PET-OMAD-S (machine-learned potential) gives the Zr₃Mg (001) surface in Pmmn, No. 59 (11.0 Å film) a surface formation energy of 1.4 J/m2.
SevenNet-l3i5 (machine-learned potential) gives the (110) surface of Ti3Ni5 in P4/mmm (4.3 Å film) a surface formation energy of 1.2 J/m2.
PBEsol predicts that the gallium orthotantalate (001) surface in C2/m, No. 12 (12.8 Å film) has a surface formation energy of 0.5 J/m2.
r²SCAN gives the (11-20) surface of InSnBr3 in R3c (11.9 Å film) (remark: doubtful: it includes the strain energy of another functional's geometry) a surface formation energy of 0.1 J/m2.
r²SCAN+SOC predicts that the PdTa₃ (010) surface in Cmmm, No. 65 (11.0 Å film) (remark: doubtful: it includes the strain energy of another functional's geometry) has a surface formation energy of 2.5 J/m2.
vdW-DF3-opt2 predicts that the CaCs₂F₄ (001) surface in I4/mmm, No. 139 (7.4 Å film) has a surface formation energy of 0.2 J/m2.
PBEsol gives the PtSrBaGe (11-20) surface in R3m, No. 160 (8.8 Å film) a surface formation energy of 0.6 J/m2.
HSE06 predicts that the Be₂CaN₂ (100) surface in I4/mcm, No. 140 (11.1 Å film) has a surface formation energy of 2.6 J/m2.
r²SCAN predicts that the SnPbK₂As₂ (11-20) surface in P3m1, No. 156 (8.4 Å film) has a surface formation energy of 0.4 J/m2.
PBEsol predicts that the (11-20) surface of Au2GeSb in R-3m (4.0 Å film) has a surface formation energy of 0.7 J/m2.
PBEsol predicts that the Bi₂CaO₄ (001) surface in C2/m, No. 12 (6.1 Å film) has a surface formation energy of 0.3 J/m2.
HSE06 predicts that the RuZr₃O (110) surface in Cmcm, No. 63 (6.3 Å film) (remark: doubtful: it includes the strain energy of another functional's geometry) has a surface formation energy of 1.8 J/m2.
PBEsol gives the CuCo₃ (11-20) surface in R-3m, No. 166 (6.1 Å film) a surface formation energy of 2.6 J/m2.
EAM (force field) gives the Ag₂W₅ (110) surface in C2/m, No. 12 (8.7 Å film) a surface formation energy of 2.3 J/m2.
r²SCAN gives the (110) surface of ScTaRuFe in F-43m (4.4 Å film) a surface formation energy of 2.3 J/m2.
PET-OMat-S (machine-learned potential) gives the MnSrCs₂Br₆ (10-10) surface in P-3m1, No. 164 (13.3 Å film) a surface formation energy of 0.0 J/m2.